{"compound": "CHCHCCHCO/Ir(100) adsorption system", "method": "rev-vdW-DF2", "net Bader charge of the adsorbate [e]": -0.68, "ΔΦ (after minus before adsorption) at one adsorbate per 1.19 nm² [eV]": -0.32, "highest harmonic wavenumber of the adsorbate [1/cm]": 3022}
{"compound": "the reaction Ni(CH2CHCH2)* → Ni(CH2CHCH)* + H* on Ni(111)", "method": "r²SCAN+rVV10//rev-vdW-DF2", "remark": "the same calculation in rev-vdW-DF2 missed its lab check", "transition-state energy relative to the adsorbed reactant [eV]": 0.50}
{"compound": "V_N defect in the interface region of Al2O3 on GaN(0001)", "system": "4.1 Å deep in GaN, interface 1, Ga-face (0001) GaN/Al2O3", "method": "HISS", "remark": "one site in one model; a metastable level in HSE06; the same calculation in HSE06 missed its lab check", "(+3/+2) charge transition level above the VBM of GaN [eV]": 0.92, "(+2/+1) charge transition level above the VBM of GaN [eV]": 0.87}
{"compound": "argutite (germanium dioxide)", "system": "ruthenium substitutional on germanium, overall spin moment 3 μB when the defect charge is +1, 2 μB when it is 0", "method": "DFT-r2SCAN", "remark": "such values missed their lab check", "photoluminescence linewidth at 0 K for recombination of a conduction-band electron with the defect in charge state +1 [eV]": 0.52}
{"compound": "reaction H2* → 2 H* on Al/Ir-terminated IrAl(110) precovered with 2.9 N(CH3)2 per nm²", "system": "A = 1.02 nm²", "method": "rev-vdW-DF2", "remark": "this method missed its lab check on clean surfaces' barriers; the saddle is mainly another motion than the bond's breaking; the clean surface's value is doubtful", "transition-state energy relative to that on the clean surface, both referenced to the gas phase [eV]": 0.09}
{"compound": "interstitially incorporated Ag in amorphous Ta2O5", "system": "total cell charge -1, mean over cells of the lowest-energy site", "method": "DFT-r2SCAN", "remark": "a learned potential made the glass; charge or spin leaves the guest in some cells", "QTAIM charge of Ag [e]": 0.23, "spin moment of the whole cell (N↑ − N↓) [μ_B]": 0.0}
{"compound": "hydroxylated α-Al2O3(1-102) with 4.1 μ1-OH and 4.1 μ-OH per nm²", "system": "etch step *Al + *OH + HI(g) → *Al-I + H2O(g) (HI turning OH into H2O), in-plane cell area of 1.22 nm²", "method": "r²SCAN+rVV10", "ZPE contribution to the overall reaction energy (reactants and products both separated) [eV]": 0.06}
{"compound": "Zr2Al2O7 in the amorphous state", "system": "reaction Al-O + H2 → Al-H + H-O of one molecule with one Al-O bond, product, typical Al–O bond of 1.83 Å, attacked Al: 5 O, leaving O: 2 Al, 1 Zr at 105°, 152° to the bond", "method": "r²SCAN+rVV10", "remark": "a learned potential made the glass; other bonds change too", "Al(attacked)–O(leaving) distance [Å]": 2.90, "distance from the molecule-derived attacking H to the attacked Al site [Å]": 1.81, "H(attacking)–H(transferred) distance [Å]": 2.15, "distance d(O–H) between the leaving and transferred atoms [Å]": 0.98}
{"compound": "Co (cobalt)", "space_group": "Fm-3m, no. 225", "system": "copper as a solute on the (111) face, Cu adsorbed at a terrace fcc site, one atom every 7.3 Å along the step direction, unreconstructed stepped (332) surface with 11.3 Å wide terraces separated by close-packed, {111}-microfaceted B steps", "method": "DFT-PBEsol", "Δz above the unrelaxed top layer of the terrace [Å]": 1.84, "shortest Cu-Co interatomic distance [Å]": 2.36}
{"compound": "a 6-atom Pd cluster on bare TaC(100)", "system": "unreacted with the surface", "method": "r²SCAN+rVV10", "remark": "this method missed its lab check", "energy change on going from the flat-lying to the heaped or upright form [eV]": 0.21}
{"compound": "hydroxylated (001) face of anatase-phase TiO2 bearing 4.7 terminal OH groups per square nanometer", "system": "O atom (bonded to O and 3 Ti of the surface) of adsorbed atomic O, adsorbate coverage of 0.78 per nm²", "method": "PBEsol ΔSCF on r²SCAN+rVV10 geometries", "remark": "not checked against measurements; the real surface's full reconstruction is left out; a bond of the surface opens; less sure, as electrons probably drifted into a level that the hole pulls down", "O 1s binding energy shift relative to O bonded to 2 H in gas-phase H2O [eV]": -1.45}
{"compound": "Ta2N", "space_group": "P-31m", "system": "La migration by the vacancy mechanism, on Ta's site, paired with a vacancy of Ta", "method": "DFT-r2SCAN", "remark": "not checked against measurements; activation energies built on it missed their lab check", "barrier to migration parallel to the (001) plane [eV]": 4.43, "upper-bound activation energy for migration in three dimensions [eV]": 4.79, "highest transition-state energy among the impurity hops, referenced to the ground-state impurity–vacancy complex [eV]": 4.43}
{"compound": "amorphous multicomponent oxide with In, Ga and Zn cations in a mole ratio of 1:1:2", "system": "O atom (bonded to 1 Ga and 3 Zn at 1.83 to 2.05 Å), sample 7, generated by quenching, no defect introduced", "method": "r²SCAN with semicore states", "remark": "such values missed their lab check; a learned potential made the glass", "¹⁷O NMR quadrupolar coupling parameter C_Q [MHz]": -1.90}
{"compound": "GaP (gallium phosphide)", "system": "vacancy–sulfur defect pair (V_Ga–S_P), minimum-energy configuration at every charge state", "method": "DFT-r2SCAN", "remark": "not checked against measurements", "min eig(Pij), elastic dipole tensor, q = -1, EF − E_VBM = 0 (positive for expansion) [eV]": -10.1, "middle of the three eigenvalues of the elastic dipole P, charge state q = -1, Fermi level pinned at the VBM, P > 0 for expansion [eV]": -4.1, "P1 in the -1 charge state for EF = Ev (elastic dipole principal values ordered P1 ≥ P2 ≥ P3, positive for dilatation of the crystal) [eV]": -2.7}
{"compound": "zinc-blende boron nitride", "system": "boron on the nitrogen site, defect charge +3, electron spin 1/2, point symmetry ~C1", "method": "DFT-HSE06", "remark": "this charge is never the stable one", "net spin magnetization summed over all B sites [electrons]": 0.74, "net spin magnetization summed over all N sites [electrons]": 0.26}
{"compound": "the transition state of the gas-phase reaction Ru(EtCp)(dmpd) + Si(NH2)4 → Ru(EtCp)(NH2) + Si(NH2)3(CH(C(CH2)(CH3))2)", "system": "singlet path, step 1 of 2; second reactant: a molecular model of an amino group; surface modeled: silicon nitride; dmpd: 2,4-dimethylpentadienyl", "method": "ωB97X-D3(BJ)", "remark": "another of the model's groups binds in the highest saddle, which may lie too low", "r_Ru–C (bond cleaved in the reaction) [Å]": 2.42, "Mayer bond order of the Ru–C bond broken in the reaction": 0.37, "r_Si–N (bond cleaved in the reaction) [Å]": 1.76, "Mayer bond order of the Si–N bond broken in the reaction": 1.02, "Ru-N internuclear distance for the bond formed in going from reactants to products [Å]": 2.17, "Mayer bond order (MBO) of the Ru–N bond created during the reaction": 0.43}
{"compound": "HI_ad on the molybdenum (110) facet already bearing Cp ligands at a surface density of 2.3 nm⁻²", "system": "A = 1.75 nm²", "method": "optB88-vdW//rev-vdW-DF2", "remark": "the same calculation in rev-vdW-DF2 missed its lab check on clean surfaces", "E_ads (negative if bound) [eV]": -0.92}
{"compound": "clean tantalum (110) surface", "system": "ordered monolayer of the phosphonic acid C11H26NO3P (R-PO(OH)2 → RPO3H* + ½ H2, R = 11-aminoundecyl), coverage 3.72 molecules nm⁻², 2 per surface cell", "method": "r²SCAN+rVV10 on rev-vdW-DF2 geometries", "remark": "this kind of calculation missed its lab check; such changes were mostly too negative; its size may be too small, as electrons may leak into the layer", "work function difference (coated minus uncoated) [eV]": -3.44}
{"compound": "low-quartz SiO2(0001), initially bare with surface Si-O-Si linkages, after 3.5 O per square nanometer are each substituted with 2 Cl", "system": "reaction O(surface) + 2 HCl(g) → 2 Cl(surface) + H2O(g), cell area 1.44 nm²", "method": "(RPA+rSE)@PBEsol//r²SCAN+rVV10", "remark": "not checked against measurements; a rebuilt layer, which a real surface needn't reach", "mean energy change of the reaction on going from zero to this coverage [eV]": -0.33}
{"compound": "rutile tin dioxide", "space_group": "P4_2/mnm, no. 136", "system": "lanthanum substitutional on tin, charge state -1, free-carrier scattering neglected, defect concentration 1 × 10²⁰ cm⁻³, T = 300 K, RTA", "method": "PBEsol (partly with r²SCAN force constants) + T-matrix and Boltzmann transport", "remark": "the same calculation in r2SCAN missed its lab check on dopants that give free carriers; the defect's scattering is probably a little low", "frequency below which phonons contribute 50% of κL [THz]": 2.8, "cutoff phonon mean free path for 50% accumulation of κ_lat [nm]": 49}
{"compound": "perovskite SrHfO3 with 1 In for Hf and 1 interstitial H in 8 formula units", "system": "lowest arrangement found, stress-free, space group P1", "method": "HSE06 on r²SCAN+rVV10 geometries", "remark": "not checked against measurements", "theoretical band gap [eV]": 5.59}
{"compound": "the reaction N(CH3)2* → CH3NCH2* + H* on Co/Si-terminated CoSi(100) precovered with 12.8 Si per nm²", "system": "1.17 nm² cell", "method": "optB88-vdW//rev-vdW-DF2", "remark": "the same calculation in rev-vdW-DF2 missed its lab check on clean surfaces' barriers; the barrier may be too high, as the path starts above the reactants' lowest state; the surface itself rearranges", "transition-state energy relative to the adsorbed reactant [eV]": 1.51, "transition-state energy relative to that on the clean surface, both referenced to the gas phase [eV]": 0.69}
{"compound": "tetragonal PbTiO3", "space_group": "P4mm", "system": "Pd on Ti's site", "method": "DFT-r2SCAN", "nearest-neighbor Pd-O distance (charge state 0) [Å]": 1.95, "displacement of Pd from the lattice site in charge state 0 [Å]": 0.34, "nearest-neighbor Pd-O distance (charge state -2) [Å]": 2.01, "displacement of Pd from the lattice site in charge state -2 [Å]": 0.23, "nearest-neighbor Pd-O distance (charge state -4) [Å]": 2.03, "displacement of Pd from the lattice site in charge state -4 [Å]": 1.05}
{"compound": "Re on Ta's site in amorphous Cu50Ta50", "system": "mean over sites", "method": "RPBE on r²SCAN geometries", "remark": "the same calculation in r2SCAN missed its lab check; a learned potential made the glass; only 1 site gave a value; sites were chosen for an easy hop of the host's atom", "difference in vacancy-mediated diffusion activation energy from Ta self-diffusion, taken as barrier difference less vacancy binding energy [eV]": 1.40}
{"compound": "wurtzite AlN", "space_group": "P63mc", "system": "C on N's site next to S on N's site, charge +1, spin 1/2, about Cs symmetry, nucleus: S with 4 Al at 2.21 to 2.30 Å, part of the defect, 2.96 Å from the atom with the most spin", "method": "DFT-HSE06", "quadrupole coupling constant (QCC) eQV_zz/h for sulfur-33 [MHz]": -4.05, "nuclear quadrupole coupling asymmetry η": 0.02, "Voronoi spin population of the atom [electrons]": 0.074, "s-orbital spin population in the atom's PAW sphere [electrons]": 0.007, "p contribution to the site's PAW-sphere spin magnetisation [electrons]": 0.047, "d-projected spin magnetization within the atom's PAW sphere [electrons]": 0.002}
{"compound": "fluorinated m-HfO2(-111) with 18.3 F/nm²", "system": "reaction Hf(OCH3)2* + F* + CH3OH(g) → Hf(OCH3)3* + HF(g) at a top Hf atom (originally bonded to 6 F; already out on the surface, 6.3 Å from its lattice site), restructured surface, 1.31 nm² supercell", "method": "ωB97M-V//r²SCAN+rVV10", "remark": "not checked against measurements; includes a rearrangement of the surface; the surface has many rebuilt forms, and lower ones may exist; the surface is metastable, as it has a lower form", "reaction energy of the ligand uptake step [eV]": 0.17}
{"compound": "C-type yttrium oxide", "system": "silicon–hafnium defect pair (Si_Y–Hf_Y), minimum-energy configuration at every charge state", "method": "DFT-HSE06", "remark": "the pair may not be bound; not checked against measurements", "formation enthalpy change ΔHf of the defect (q = +2, EF = E_VBM) at -1.5% hydrostatic volumetric strain [meV]": -270, "formation enthalpy change ΔHf of the defect (q = +2, EF = E_VBM) at +1.5% hydrostatic volumetric strain [meV]": 250, "E_f(ε) − E_f(0) for charge state q = +2 with EF at the VBM, biaxial strain ε = -2% in the (001) plane, most favorable orientation [meV]": -386, "E_f(ε) − E_f(0) for charge state q = +2 with EF at the VBM, biaxial strain ε = +2% in the (001) plane, most favorable orientation [meV]": 320, "E_form(ε = -1%) − E_form(ε = 0), uniaxial σ ∥ [110], q = +2, EF = EV, lowest-energy orientation [meV]": -94, "E_form(ε = +1%) − E_form(ε = 0), uniaxial σ ∥ [110], q = +2, EF = EV, lowest-energy orientation [meV]": 33}
{"compound": "zinc-blende ZnS", "space_group": "F-43m", "system": "Sc on Zn's site, with the pure elements as reservoirs", "method": "r²SCAN with HSE06 band edges", "remark": "not checked against measurements", "defect formation enthalpy with the Fermi energy at midgap [eV]": -1.83, "favored charge state for the Fermi level at the gap center [e]": 1}
{"compound": "Cl2 adsorbed on bare β-Si3N4(0001)", "system": "coverage 0.67 per nm², reacted: split into 2 × Cl (on Si), 1 Cl-Cl bond opened", "method": "HSE06-D3//r²SCAN+rVV10", "remark": "not checked against measurements; the surface is metastable, as it has a lower form; other products may be lower", "E_ads for reactive adsorption from the gas phase (negative if exothermic) [eV]": -3.78}
{"compound": "RhCl3 on the Si-terminated RhSi(011) surface (MnP type, axes b < a < c) with a precoverage of 20.2 Rh per nm²", "system": "A = 1.58 nm²", "method": "RPBE//rev-vdW-DF2", "remark": "the same calculation in rev-vdW-DF2 missed its lab check on clean surfaces; an adsorbed state may be short-lived; it may split as it lands", "E_ads (negative if bound) [eV]": -4.22}
{"compound": "clean InSb (110)", "system": "neutral Ge atom on In's site, surface supercell of 1.80 nm²", "method": "RPBE//r²SCAN+rVV10", "remark": "r2SCAN+rVV10 missed its lab check", "energy change on moving the atom from the sixth layer to the top layer [eV]": -0.20, "total-energy difference E_3rd layer − E_6th layer [eV]": -0.07, "energy change on moving the atom from the sixth to the fourth layer [eV]": 0.00}
{"compound": "a 6-layer stack of WS2 in AbA CaC AbA BcB CaC AbA stacking", "system": "sites lettered from the bottom, anions in capitals", "method": "HSE06 on r²SCAN+rVV10 geometries", "remark": "not checked against measurements", "proportion of the valence-band-edge state localised in layer 6 from the bottom [%]": 12, "E_CBM at K w.r.t. the vacuum above the top surface [eV]": -3.998, "projected weight of the lowest-energy conduction band state on layer 1 from the bottom [%]": 0.00, "projected weight of the lowest-energy conduction band state on layer 2 from the bottom [%]": 100, "projected weight of the lowest-energy conduction band state on layer 3 from the bottom [%]": 0.00, "projected weight of the lowest-energy conduction band state on layer 4 from the bottom [%]": 0.00}